First-principles data

Compound  System  Theory  Remark  Result
Ti36Si54C10 (amorphous)  rapidly cooled from the liquid state  DFT (PBEsol)  some light atoms bonded to each other; a learned potential made the glass  typical C–C nearest-neighbor distance 2.94 Å; typical distance from C to its nearest Ti neighbor 2.08 Å; typical distance from C to its nearest Si neighbor 1.91 Å; typical Ti–Ti nearest-neighbor distance 2.91 Å; typical distance from Ti to its nearest Si neighbor 2.53 Å; typical Si–Si nearest-neighbor distance 2.43 Å
Ti30Al45C25 (amorphous)  rapidly cooled from the liquid state  DFT (PBEsol)  some light atoms bonded to each other; a learned potential made the glass  typical C–C nearest-neighbor distance 2.87 Å; typical distance from C to its nearest Ti neighbor 2.07 Å; typical distance from C to its nearest Al neighbor 2.03 Å; typical Ti–Ti nearest-neighbor distance 2.88 Å; typical distance from Ti to its nearest Al neighbor 2.68 Å; typical Al–Al nearest-neighbor distance 2.63 Å